Computed values

| compound | space group | theory | dense L/S contrast of the mask [%] | two-pitch best-focus delta of the mask [nm] |
|---|---|---|---|---|
| tetragonal BiLaSr | I4/mmm | Meep, on r2SCAN+rVV10 | 93.8 | 12.8 |
| tetragonal Tl4AgTb5 | P4/mmm | Meep, on r2SCAN | 92.6 | 14.6 |
| cubic RuTm | Pm-3m | Meep, on r2SCAN | 92.9 | 9.6 |
| cubic antiperovskite SnBa3O | - | Meep, on r2SCAN+rVV10 | 95.9 | 16.0 |